Formula	Symmetry	Method	Result
rhombohedral Zn2SnO4 (zinc orthostannate)	R-3, No. 148	r2SCAN with independent particles and HSE06's gap, at 589 nm	birefringence at 589 nm, if that lies below the direct gap 0.024
MnZrO3	R-3	r2SCAN with independent particles and HSE06's gap, at 589 nm	birefringence at 589 nm, if that lies below the direct gap 0.086; refractive index at 589 nm, if that lies below the direct gap 2.09
hexagonal Bi1 O19 Ta7	P-6c2, No. 188	r2SCAN with independent particles and HSE06's gap, at 589 nm	birefringence at 589 nm, if that lies below the direct gap 0.058; refractive index at 589 nm, if that lies below the direct gap 2.30
orthorhombic N2 O3 Zr3	Cmcm, No. 63	r2SCAN+rVV10 with independent particles and HSE06's gap, at 589 nm	birefringence at 589 nm, if that lies below the direct gap 0.189; refractive index at 589 nm, if that lies below the direct gap 2.33
rhombohedral Al10 O16 Zn1	R3m, No. 160	r2SCAN with independent particles and HSE06's gap, at 589 nm	birefringence at 589 nm, if that lies below the direct gap 0.010; refractive index at 589 nm, if that lies below the direct gap 1.71
orthorhombic Cs2 P2 S6	Immm, No. 71	r2SCAN with independent particles and HSE06's gap, at 589 nm	birefringence at 589 nm, if that lies below the direct gap 0.230; refractive index at 589 nm, if that lies below the direct gap 2.12
tetragonal Ga1 O6 Ta1 Ti1	P42nm, No. 102	r2SCAN with independent particles and HSE06's gap, at 589 nm	birefringence at 589 nm, if that lies below the direct gap 0.136; refractive index at 589 nm, if that lies below the direct gap 2.28
Ag2CuTaTe4	P-42m	r2SCAN+rVV10 with independent particles and HSE06's gap, at 589 nm	birefringence at 589 nm, if that lies below the direct gap 0.264; refractive index at 589 nm, if that lies below the direct gap 3.38
Ba2Cr2Ti4O13	C2/m	r2SCAN+U with independent particles and r2SCAN+U's gap, at 589 nm	birefringence at 589 nm, if that lies below the direct gap 0.166; refractive index at 589 nm, if that lies below the direct gap 2.37
AgAlTe2	I-42d	r2SCAN+rVV10 with independent particles and HSE06's gap, at 589 nm	birefringence at 589 nm, if that lies below the direct gap 0.026; refractive index at 589 nm, if that lies below the direct gap 3.07
triclinic Bi7 La1 O24 Ti6	P1, No. 1	r2SCAN with independent particles and HSE06's gap, at 589 nm	birefringence at 589 nm, if that lies below the direct gap 0.056; refractive index at 589 nm, if that lies below the direct gap 2.40
triclinic Cu3 Mg1 O14 V4	P1, No. 1	r2SCAN+U with independent particles and r2SCAN+U's gap, at 589 nm	birefringence at 589 nm, if that lies below the direct gap 0.309; refractive index at 589 nm, if that lies below the direct gap 2.41
SnGeO4	Cmmm	r2SCAN with independent particles and HSE06's gap, at 589 nm	birefringence at 589 nm, if that lies below the direct gap 0.073; refractive index at 589 nm, if that lies below the direct gap 1.98
columbite-type nickel metavanadate	-	r2SCAN+U with independent particles and r2SCAN+U's gap, at 589 nm	birefringence at 589 nm, if that lies below the direct gap 0.437; refractive index at 589 nm, if that lies below the direct gap 3.36
tetragonal ordered BeTe0.6Se0.4	I-4m2, No. 119	r2SCAN with independent particles and HSE06's gap, at 589 nm	birefringence at 589 nm, if that lies below the direct gap 0.014; refractive index at 589 nm, if that lies below the direct gap 2.65
alpha-manganese molybdate	C2/m, No. 12	r2SCAN+U with independent particles and r2SCAN+U's gap, at 589 nm	birefringence at 589 nm, if that lies below the direct gap 0.091; refractive index at 589 nm, if that lies below the direct gap 2.29
Sr(N3)2	Fddd	r2SCAN with independent particles and HSE06's gap, at 589 nm	birefringence at 589 nm, if that lies below the direct gap 0.661; refractive index at 589 nm, if that lies below the direct gap 1.89
tetragonal Ca2 Cd1 Hg1 S4	I-42m, No. 121	r2SCAN+rVV10 with independent particles and HSE06's gap, at 589 nm	birefringence at 589 nm, if that lies below the direct gap 0.064; refractive index at 589 nm, if that lies below the direct gap 2.33
NaCaMnO4	Cmcm	r2SCAN+U with independent particles and r2SCAN+U's gap, at 589 nm	birefringence at 589 nm, if that lies below the direct gap 0.170; refractive index at 589 nm, if that lies below the direct gap 2.24
orthorhombic ordered Sc0.25Al0.75N	Amm2, No. 38	r2SCAN with independent particles and HSE06's gap, at 589 nm	birefringence at 589 nm, if that lies below the direct gap 0.024; refractive index at 589 nm, if that lies below the direct gap 2.22
K2Cr4O13	Pc	r2SCAN+U with independent particles and r2SCAN+U's gap, at 589 nm	birefringence at 589 nm, if that lies below the direct gap 0.103; refractive index at 589 nm, if that lies below the direct gap 2.33
1T-HfS2	P-3m1	r2SCAN with independent particles and HSE06's gap, at 589 nm	birefringence at 589 nm, if that lies below the direct gap 0.490; refractive index at 589 nm, if that lies below the direct gap 3.07
Cs2LiNbS4	Fddd	r2SCAN+rVV10 with independent particles and HSE06's gap, at 589 nm	birefringence at 589 nm, if that lies below the direct gap 0.078; refractive index at 589 nm, if that lies below the direct gap 2.14
rhombohedral Al4 As4 Cd1 Se1	R3m, No. 160	r2SCAN+rVV10 with independent particles and HSE06's gap, at 589 nm	birefringence at 589 nm, if that lies below the direct gap 0.066; refractive index at 589 nm, if that lies below the direct gap 3.05